Simulation summary

AgCuNiSn(010) surface [Ama2], 8.9 Å film by WC (remark: doubtful) => electronic density of states near the Fermi level (within about 0.2 eV) 0.524 states/eV per atom
TiSnSSe3, two-dimensional (2D) nanosheet by HSE12s => electronic density of states near the Fermi level (within about 0.4 eV) 0.110 states/eV per atom
LiMgPdSn-type TiFeCoSn(110) surface, 4.2 Å film by SOGGA (remark: doubtful: it includes the strain energy of another functional's geometry) => γ_surf 2.1 J m⁻²
MnNi3Zn2 [P-3m1] by MACE-MPA-0 (machine-learned potential) => V/N 12 Å³ per atom
cesium octahydrotriborate [Cmcm], neutral V_Cs, 72-atom cell by PBE0 => theoretical widest band gap in the vicinity of the Fermi level 5.116 eV, theoretical HOMO-LUMO energy gap ΔEHL 2.106 eV, total magnetic moment per cell 1 μB, largest on-site spin moment 0.079 μB
Ca3Co4Ga2(010) surface [C2/m], 4.1 Å film by r²SCAN+SOC => electronic density of states near the Fermi level (within about 0.2 eV) 0.559 states/eV per atom, largest on-site spin moment 1.792 μB, magnitude of the largest atomic orbital magnetic moment 0.084 μB
Nb14VPt [P4/mmm], neutral Pt-on-Nb antisite (site 2 of 5), 32-atom cell by r²SCAN+D3(BJ) => electronic density of states near the Fermi level (within about 0.4 eV) 0.887 states/eV per atom
Pd5Au2Cu [Pbam], neutral Au_Cu, 32-atom cell, from the pure elements by optPBE-vdW (remark: doubtful: it includes the strain energy of another functional's geometry) => formation energy E_f 0.4 eV
Hf2Ge [I4/mcm], (101) surface, 4.1 Å film by DFT-LDA (remark: doubtful: it includes the strain energy of another functional's geometry) => γ_surf 2.3 J m⁻²
Ti8Ta2Al4C5Cl [R3m], middle pair by GGA-PBEsol => electronic density of states near the Fermi level (within about 0.4 eV) 0.422 states/eV per atom
Rb2PdH4(100) surface [I4/mmm], 9.0 Å film by HSE06 hybrid DFT => z_max − z_min of the slab's atomic positions 8.205 Å, shortest interatomic contact 1.628 Å
V2Sn2SSe7 [Cm] by HSE06+D3(BJ) (remark: doubtful: the cell isn't fully relaxed) => E_form -0.6 eV atom⁻¹